First-principles data

compound; space group; case; functional; remark; result
C diffusion along the Σ7 (0001) twist grain boundary in hcp Ru; -; -; PBEsol; the same calculation in r2SCAN missed its lab check; "activation energy for migration of interstitial C along [31̄2̄0] 2.04 eV; activation energy for migration of interstitial C along [1̄54̄0] 2.04 eV"
uncovered Co(0001) surface; -; "reaction F* + BF2* → BF3 (ligand's removal by a reducing agent's fragment; following BF3 → BF2* + F*; the grafted B is bonded to two Co of the surface), surface supercell of 0.84 nm²"; r2SCAN+rVV10; not checked against measurements; "barrier height 0.46 eV; ΔE‡_rev (adsorbed products) 0.72 eV"
cubic yttrium(III) oxide; Ia3̄, #206; fluorine–fluorine complex (FO–FO), charge -1, spin 1/2, about C1 symmetry, nucleus: Y with 6 O at 2.25 to 2.37 Å, 3.67 Å from the atom with the most spin; PBEsol on HSE06 geometries; "hardly checked against measurements for such a metal; the orbital term is left out, and may be large; the isotropic part lacks core polarization"; "⁸⁹Y isotropic hyperfine coupling constant -18.4 MHz; axial component b of the ⁸⁹Y hyperfine tensor (where A∥ = a + 2b) -2.76 MHz"
hydroxylated anatase TiO₂(001) surface (4.7 terminal OH/nm²); -; Hf atom (bonded to 4 N, and to 2 O of the surface) of intact adsorbed Hf(NMe2)4, adsorbed at an areal density of 0.78/nm²; PBEsol ΔSCF on r2SCAN+rVV10 geometries; "not checked against measurements; the real surface's full reconstruction is left out; at best metastable, as a reacted form is lower; less sure for a transition metal in a compound"; BE(Hf 4f7/2) − BE(Hf 4f7/2, Hf bonded to 4 N in gaseous Hf(NMe2)4) 1.12 eV